Calculated properties

## the gas-phase ligand exchange RuOF4 + SiH2Cl2 → RuH(O)F3 + SiHCl2F
ωB97M-V//ωB97X-D3(BJ) results
remark: not checked against measurements
activation enthalpy at 298 K relative to the separated reactants on the singlet surface: 48.7 kJ/mol

## the gas-phase ligand exchange TiH(CH3)Cl2 + SiH4 → TiH2(CH3)Cl + SiH3Cl
PBE0-D3(BJ)//ωB97X-D3(BJ) results
remark: not checked against measurements; the saddle lies below the separated products
activation enthalpy at 298 K relative to the separated reactants on the singlet surface: 91.9 kJ/mol

## reaction of NiCl₂ with SiH₂Cl₂ to form Ni(SiHCl₂)Cl and HCl in the gas phase
CCSD(T)//ωB97X-D3(BJ) results
remark: not checked against measurements; its basis overbinds saddles with such heavy atoms, so the barrier is probably too low
ΔH‡(298 K) relative to separated reactants on the triplet surface: 110.7 kJ/mol

## gas-phase abstraction Ru(CH3)Cp(CO)2 + NH2 → Ru(CH2)Cp(CO)2 + NH3
r2SCAN-D4//ωB97X-D3(BJ) results
remark: the same calculation in ωB97M-V missed its lab check on activation energies
enthalpy of the doublet transition state relative to the separated reactants at 298 K: -4.3 kJ/mol